Formula; System; Theory; Remark; Result
InGaZnO4 (amorphous, low density, 4.75 g/cm³); "Zn atom (bonded to 4 O; 3.42 Å from the defect) at an O vacancy (charge 0; the missing O was bonded to 2 In and 1 Ga; nearest metals In at 1.7 Å, Ga at 1.7 Å, In at 1.8 Å, Zn at 3.4 Å and In at 3.8 Å)"; r2SCAN; "such values missed their lab check; a learned potential made the glass"; "⁶⁷Zn NQCC (C_Q) -26.8 MHz; asymmetry ηQ of the quadrupole coupling tensor 0.41"
amorphous In-Ga-Zn-O (In:Ga:Zn = 1:1:2); "Zn atom (bonded to 4 O; 3.35 Å from the defect) at an O vacancy (charge +2; the missing O was bonded to 1 In, 1 Ga and 2 Zn; nearest metals Zn at 1.8 Å, In at 2.3 Å, Zn at 2.5 Å, Zn at 3.0 Å and Ga at 3.1 Å)"; LAK on r2SCAN geometries; "such values missed their lab check; a learned potential made the glass; includes a lasting rearrangement of the glass"; ⁶⁷Zn NQCC (C_Q) 25.3 MHz